Simulation summary

PBEsol run on RhCo3 in Pm-3m finished: calculated band gap = 0.00 eV
HSEsol run on Ti₂GaC MAX phase in No. 194, (10-10) surface plane, 13.2 Å thick finished: calculated band gap = 0.00 eV
r²SCAN+SOC run on HgTlCl in No. 129, (100) surface plane, 8.7 Å thick finished: electron affinity (EA) = 3.77 eV
HSEsol run on Nb₂MoSe₂Te₄ in No. 156, Bi substituting for Te (BiTe) (site 3 of 4), on 1 of 16 sublattice sites (remark: doubtful: the cells may differ in a second way, such as a distortion that only some of them made, so their differences needn't come from the stated change) finished: near-Fermi-level density of states (DOS, window half-width ≈ 0.4 eV) = 0.456 states/eV per atom
r2SCAN run on ordered Rb₀.₅K₀.₅CdAs in No. 164, (11-20) surface plane, 9.0 Å thick finished: electron affinity (EA) = 2.83 eV
HSE06 run on CsMg₄As₃ in No. 123 finished: mean atomic volume = 27.1 Å³/atom
PET-OMat-S (machine-learned potential) run on Ca₂LaAu₂ in No. 127 (remark: without LO-TO splitting) finished: highest Γ-point phonon frequency = 174 cm^-1
EAM (force field) run on Ni₄Co₈PdPt₃ in No. 156 finished: θD from the mean sound velocity = 319.2 K
r2SCAN run on ZrPd₂In, (110)-oriented slab, around 9 angstroms thick, outermost indium swapped out for tin finished: near-Fermi-level density of states (DOS, window half-width ≈ 0.2 eV) = 0.698 states/eV per atom
r2SCAN run on Mn₄CuAl₅ in No. 123, (110) surface plane, 3.9 Å thick (remark: doubtful) finished: electron work function = 4.36 eV
PET-MAD-S 1.6 (machine-learned potential) run on Zr₃NbCu₂ in No. 123, neutral vacancy on the Cu sublattice (VCu), 24-site supercell, all Δμ = 0 relative to the elemental phases finished: defect formation enthalpy ΔHf = 1.27 eV
r2SCAN run on BaMo2O6 in C2/m finished: mean interatomic distance between molybdenum and its 6 nearest neighbouring atoms = 1.990 angstrom
r²SCAN+D3(BJ) run on PtV₂Te₆, neutral Pt antisite on the vanadium site (Pt_V) in a sheet, 27-atom supercell finished: near-Fermi-level density of states (DOS, window half-width ≈ 0.4 eV) = 0.318 states/eV per atom, spin polarization P close to the Fermi level = 34.55 %, maximum local spin moment = 1.836 μB
r2SCAN run on Pt2B in P63/mmc, Na substituting for Pt, 1 in 16 finished: near-Fermi-level density of states (DOS, window half-width ≈ 0.4 eV) = 0.415 states/eV per atom
PBEsol run on PdGaF₆ in No. 2 finished: K0 = 34 GPa
r²SCAN+D3(BJ) run on WVS₂Se₂ in No. 1, Bi substituting for S (Bi_S) (site 4 of 4), on 1 of 8 sublattice sites (remark: doubtful: the cells may differ in a second way, such as a distortion that only some of them made, so their differences needn't come from the stated change) finished: near-Fermi-level density of states (DOS, window half-width ≈ 0.4 eV) = 0.488 states/eV per atom
MS-B86bl run on Ta₅Sn in No. 65, (010) surface plane, 13.7 Å thick finished: electron work function = 4.83 eV
PBEsol run on Co₃NiMn₄ in No. 229 finished: mean atomic volume = 11.3 Å³/atom
N12 run on Sc₄Pd₂AgIn in No. 166 finished: calculated band gap = 0.00 eV
r2SCAN run on Ti₃Mo₂Ni in No. 123, Zr substituting for Ti (ZrTi) (14-fold site), with 16.7% zirconium finished: near-Fermi-level density of states (DOS, window half-width ≈ 0.4 eV) = 1.059 states/eV per atom
evGW0@r²SCAN run on MnCl2Br2 in P-1 finished: calculated widest gap in the density of states around EF = 2.030 eV, calculated energy of the lowest unoccupied state relative to the highest occupied state = 2.030 eV
r²SCAN+D3(BJ)-ATM run on Ti₃ZnN in No. 194, neutral H interstitial (Hᵢ), 30-site supercell, all Δμ = 0 relative to the elemental phases finished: defect formation enthalpy ΔHf = -0.24 eV
HSEsol run on RbFeMo2O8 in P-3, (10-10) surface, 4.9 Å film (remark: not the ground state) finished: electron affinity (EA) = 5.50 eV
PBEsol run on CaIrFeGe₂ in No. 119 finished: near-Fermi-level density of states (DOS, window half-width ≈ 0.4 eV) = 0.692 states/eV per atom, spin polarization P close to the Fermi level = -38.27 %, maximum local spin moment = 0.774 μB